DFT results

| Compound | Space group | System | Method | Remark | Result | expt. |
|---|---|---|---|---|---|---|
| AlNbO4 | P-421m | - | GGA-PBE | doubtful | hole effective mass (harmonic mean over directions) 3.273 mₑ | - |
| 4H-SiC | - | (11-20) biaxial strain, ε∥ = +2%, ε⊥ = 0 | LDA | - | hole effective mass (harmonic mean over directions) 0.679 mₑ; E_strain 14.37 meV/atom; mean in-plane stress (negative in compression) 10.80 GPa | unstrained SiC (4H, P63mc): hole mass = 1 m_e (300 K) |
| SiO2 | P6_222 | - | GGA-PBE | doubtful | hole effective mass (harmonic mean over directions) 2.722 mₑ | - |
| WMoS3Se | Cm | (100)-plane biaxial strain: -1% | PBE+D3(BJ) | - | hole effective mass (harmonic mean over directions) 0.803 mₑ; E_strain 3.302 meV/atom; mean in-plane stress (negative in compression) -2.853 GPa | - |